Calculated properties

Calculations on SiCl2I2 adsorbed on Si-terminated TiSi(210) (axes b < c < a) with rev-vdW-DF2 (remark: an adsorbate has partly split; some starts fell apart, so it may be short-lived) yield a shortest bond from adsorbate Cl to surface Ti of 2.53 Å, a shortest bond from adsorbate Si to surface Si of 2.43 Å, a shortest bond from adsorbate I to surface Ti of 2.89 Å, a shortest bond from adsorbate I to surface Si of 3.13 Å, a longest Cl-Si bond length within the adsorbate of 2.24 Å and a longest Si-I bond length within the adsorbate of 3.09 Å.